{"formula": "SiO2 on the polar faces of GaN", "case": "N atom (bonded to 3 Ga at 1.83 to 1.84 Å; 0.0 Å from the defect's centre; 1.0 Å into the GaN from the interface at the N face (000-1) of GaN) at an N dangling bond (backed by three Ga) (charge -1; 1.0 Å into the GaN from the interface at the N face (000-1) of GaN) in a stack", "xc": "HSE06", "remark": "one small model of the interface", "intrinsic-atomic-orbital (IAO) charge of N (ground state) [e]": -0.92}
{"formula": "SiO2 on Si3N4", "case": "Si atom (bonded to 3 N at 1.72 to 1.79 Å and 1 Si at 2.29 Å; bonded to the added Si; 6.2 Å into the amorphous Si3N4 from the interface) at interstitial Si (charge -2; 5.8 Å into the amorphous Si3N4 from the interface) in a stack", "xc": "HSE06 ΔSCF", "remark": "atoms' shifts narrowly missed their lab check; one small model of the interface; includes a wider rearrangement of the stack; a bond of the stack has broken; the frozen core made Si's shifts 12% too large in test molecules", "core-level Si 2p binding-energy shift (relative to the mean line inside the amorphous Si3N4 without the defect) [eV]": -1.66}